Calculated properties

tantalum cobalt silicide (TaCoSi) [Pnma, No. 62]; r2SCAN meta-GGA; net magnetization: 0.00 μB per atom
yttrium manganese oxide (YMn7O12) [Im-3, No. 204]; r²SCAN+U; net magnetization: 1.40 μB per atom
Hf-V-Ga compound Hf3V2Ga6 [Pmmn, No. 59]; r2SCAN meta-GGA; net magnetization: 0.00 μB per atom
Ge3Se4 [I-42m, No. 121]; r²SCAN+rVV10; net magnetization: 0.00 μB per atom
Sr2SF2 [P-3m1, No. 164]; r2SCAN meta-GGA; net magnetization: 0.00 μB per atom
Ag2Al2Te3S [C2]; r²SCAN+rVV10; net magnetization: 0.00 μB per atom
Ca3SiBr2 [C2/m, No. 12]; r²SCAN+rVV10; net magnetization: 0.00 μB per atom
V3MoO6 [R3]; r²SCAN+U; net magnetization: 0.00 μB per atom
BaAg2O2 [P-3m1]; r2SCAN meta-GGA; net magnetization: 0.00 μB per atom
ordered InAs0.5P0.5 [P-4m2, No. 115]; r²SCAN+rVV10; net magnetization: 0.00 μB per atom
cobalt indium oxide (CoIn2O4) [Fd-3m, No. 227]; r²SCAN+U; net magnetization: 0.00 μB per atom
Mn-Co-Ga compound Mn6Co5Ga [Pmmm, No. 47]; r2SCAN meta-GGA; net magnetization: 1.52 μB per atom
ordered LiSn0.5Ge0.5S2 [I-42m, No. 121]; r2SCAN meta-GGA; net magnetization: 0.00 μB per atom
Cu5FeO8 [F-43m]; r²SCAN+U+rVV10; net magnetization: 0.21 μB per atom
zinc rhodium fluoride (ZnRhF6) [R-3, No. 148]; r2SCAN meta-GGA (remark: the magnetic order is undecided); net magnetization: 0.12 μB per atom
Cu2CdSnTe2S2 [C2, No. 5]; r²SCAN+rVV10; net magnetization: 0.00 μB per atom